DFT results

crystal & functional & remark & result \\
\hline
C on S's site in free-standing monolayer WS2 (2H) under 2% biaxial compression & r2SCAN+rVV10 & a lower bound, as the guest's own compounds aren't counted; not checked against measurements & formation energy in the neutral charge state in the W-rich limit, with C referenced to graphite 2.56 eV; formation energy in the neutral charge state in the S-rich limit, with C referenced to graphite 3.81 eV \\
Nb on W's site beside C on Se's site in free-standing monolayer 2H-WSe2 & rev-vdW-DF2 & a lower bound, as the guest's own compounds aren't counted; not checked against measurements & formation energy when neutral (W-rich, with Nb from bcc Nb and C from graphite) 1.47 eV; formation energy when neutral (Se-rich, with Nb from bcc Nb and C from graphite) 0.73 eV \\
Ni adatom on a freestanding 2H-WTe2 monolayer & HSE06 hybrid DFT & the same atoms are lower as another defect; a hybrid suits the metal reservoir poorly; not checked against measurements & formation energy of the neutral defect relative to bulk fcc Ni 1.80 eV \\
Ti_Mo in free-standing monolayer 2H-MoS2 under 4% biaxial tensile strain & r2SCAN+rVV10 & a lower bound, as the guest's own compounds aren't counted; not checked against measurements & zero-charge defect formation energy, molybdenum-rich growth conditions, bulk hcp Ti as reference phase -1.00 eV; zero-charge defect formation energy, sulfur-rich growth conditions, bulk hcp Ti as reference phase -3.63 eV \\
h-BN (monolayer, free-standing), defect: CH2_N & HSE06 hybrid DFT & the same atoms are lower as another defect; a lower bound, as the guest's own compounds aren't counted; not checked against measurements & charge-neutral formation energy, B-rich limit, C from graphite, H from the H2 molecule 2.27 eV; charge-neutral formation energy, N-rich limit, C from graphite, H from the H2 molecule 4.94 eV \\
H_ad on free-standing ML WSi2N4 & rev-vdW-DF2 & not checked against measurements & neutral defect formation energy referenced to H2 gas 1.49 eV \\